Calculated properties

Formula	Space group	Theory	Remark	Result
triclinic Cs3CuF6	P-1	DFT (r2SCAN)	without LO-TO splitting	highest-frequency Γ mode without LO–TO splitting 492 cm⁻¹
monoclinic In2SeS	Cm	PBEsol on HSE06 bands + spin-orbit coupling	-	mean mobility of electrons over crystal directions at 300 K 159.9 cm² V⁻¹ s⁻¹; longitudinal electron mobility (parallel to stress, 300 K) 119.2 cm² V⁻¹ s⁻¹; mean transverse electron mobility (⊥ to the loading axis, 300 K) 180.3 cm² V⁻¹ s⁻¹; hole mobility μ_h at 300 K (averaged over directions) 104.8 cm² V⁻¹ s⁻¹; hole mobility parallel to the applied stress at 300 K 94.02 cm² V⁻¹ s⁻¹; mean hole mobility transverse to the applied stress at 300 K 110.2 cm² V⁻¹ s⁻¹